Simulation summary

With PBEsol+DMFT, we obtain for a substitutional Sb impurity at the Sn site in IrMgRuSn [F4̄3m] (25% Sb) a largest local d moment surviving at long times in the paramagnet of 0.000 μB and a largest equal-time local magnetic moment of any d shell of 1.356 μB. Calculations on the (010) surface of Pb4SnSe2Te3 [Imm2] (12.6 Å film) with optB88-vdW yield a conduction band minimum below the vacuum level of 3.49 eV. With r2SCAN+D3(BJ)-ATM, we obtain for Au8CuSn2 [Immm] a D(E) averaged from about 0.4 eV below to about 0.4 eV above E_F of 0.295 states/eV per atom. Calculations on InNi₂Sn₃ [P4₂/mcm] with r²SCAN yield a ΔH_f of -0.17 eV per atom. With HSE06, we obtain for a film with its surfaces parallel to the (001) planes of Ta₂W₃ (about 8 Å thick ({100} on the underlying cubic axes)) an E_vac − E_F of 4.08 eV. With vdW-DF-cx, we obtain for the (010) facet of BaIrO₅ [P1̄] (11.6 Å film) (remark: doubtful: it includes the strain energy of another functional's geometry) a γ_surf of 0.64 J m-2. Calculations on Co₄GeSi₃V₂ [Amm2] with r²SCAN yield a crystal density of 6.384 g/cm^3, an average nearest-neighbor distance of 2.313 angstrom, an a of 5.146 angstrom, a cell parameter along the b axis of 5.138 angstrom, a unit-cell parameter c of 9.729 angstrom and an average distance d_avg from Si to the 5 nearest atoms of 2.224 angstrom. With HSE06, we obtain for Cl₄Cs₂I₂Tc [I4/mmm] a D(E) averaged from about 0.4 eV below to about 0.4 eV above E_F of 0.525 states/eV per atom. With r²SCAN, we obtain for the (0001) surface of ZrCu3 [P63/mmc] (8.4 Å film) a γ_surf of 1.86 J m-2. With GGA-PBEsol, we obtain for FeCoPd2Mn2Ni2 [P2/m] (remark: doubtful) a calculated E_gap of 0.00 eV. With HSE06, we obtain for the (001) facet of Pt₄Rh₅ [I4/mmm] (7.7 Å film) an E_vac − E_F of 5.41 eV. Calculations on YZrN2 [P4/mmm] with HSE06 yield a D(E) averaged from about 0.4 eV below to about 0.4 eV above E_F of 0.201 states/eV per atom. Calculations on Pd substituting for Cd in rock-salt CdS [Fm-3m] (1 in 27) with OFR2 (remark: doubtful: it includes the strain energy of another functional's geometry) yield a substitution energy of 1.12 eV. With SevenNet-0 (machine-learned potential), we obtain for Br₃Cd₃Sb [Pm3̄m] a bulk modulus B of 43 GPa. With BEEF-vdW, we obtain for MgPd4Sb [C2/m] a D(E) averaged from about 0.4 eV below to about 0.4 eV above E_F of 0.380 states/eV per atom. With r²SCAN, we obtain for As substituting for Se (site 1 of 2) in a sheet of In2SSe2 (1 in 8) (remark: doubtful) an ionization potential of 5.91 eV. Calculations on Ag₂BaGeS₄ [I222] with r²SCAN yield a ΔH_f of -0.95 eV per atom. With GGA-PBEsol, we obtain for the (100) surface of ScCuOS [P4/nmm] (10.8 Å film) (remark: doubtful: the cells may differ in a second way, such as a distortion that only some of them made, so their differences needn't come from the stated change) an ionization potential of 4.26 eV. Calculations on a neutral S-on-C antisite (next to 6 Zr) in HfZrCS [P-3m1] (32-atom cell, from the pure elements) with SevenNet-l3i5 (machine-learned potential) yield an energy of formation of -0.42 eV. Calculations on the (112̄0) facet of Hf₃N₄ [R3̄m] (8.5 Å film) with HSE06 yield a conduction band minimum below the vacuum level of 2.05 eV. Calculations on the (001) surface of Nb3MoRu [Cmcm] (9.0 Å film) with HSE06 yield a D(E) averaged from about 0.2 eV below to about 0.2 eV above E_F of 0.636 states/eV per atom. Calculations on Zr substituting for Hf in HfNb2C2 [C2/m] (1 in 7) with HSE06 yield a substitution energy of -0.05 eV. With LDA, we obtain for a 2D sheet of PtSSe [P3̄m1] (4 layers) an ionization potential of 5.74 eV. With HSE06, we obtain for the (110) surface of Ag2Sn3Se8 [C2/m] (13.0 Å film) (remark: doubtful: it includes the strain energy of another functional's geometry) a γ_surf of -0.19 J m-2. With rVV10, we obtain for a sheet of W2SeTe3 [Pmc21] (1 layer) a ΔH_f of 0.02 eV per atom. Calculations on the (112̄0) facet of AgIrLa₂ [R3̄m] (6.3 Å film) with SG4 (remark: doubtful: it includes the strain energy of another functional's geometry) yield a γ_surf of 1.03 J m-2. With r²SCAN, we obtain for Ge substituting for In (next to 4 Au, 3 Sb and 3 Sn) in Au4In3SnSb4 [Cm] (1 in 9) a D(E) averaged from about 0.4 eV below to about 0.4 eV above E_F of 0.354 states/eV per atom. Calculations on a substitutional W impurity at the vanadium site in L12 Ir₃V (1 in 8) with HSE06 yield a D(E) averaged from about 0.4 eV below to about 0.4 eV above E_F of 0.358 states/eV per atom. With GGA-PBEsol, we obtain for lacunar spinel GeSe₈V₄ [F4̄3m] an a of 10.04 angstrom, a crystal density of 5.966 g/cm^3, an average nearest-neighbor distance of 2.409 angstrom and a shortest interatomic distance of 2.399 angstrom. Experiment gives GeSe8V4 (F-43m) a = 10.139 Å (cubic) and a density of 5.787 g/cm³ (cubic, calculated from X-ray cell). Calculations on Ti2Ni2GeSi [Pmc21] with vdW-DF-cx yield a D(E) averaged from about 0.4 eV below to about 0.4 eV above E_F of 0.539 states/eV per atom. Calculations on a neutral Li-on-Si antisite in In₂Li₂S₆Si [Cc] (44-atom cell, from the pure elements) with r²SCAN yield an energy of formation of 2.88 eV. With WC, we obtain for Hf substituting for Pb in PbO2 [Pnma] (1 in 8) (remark: doubtful: it includes the strain energy of another functional's geometry) a substitution energy of -8.17 eV.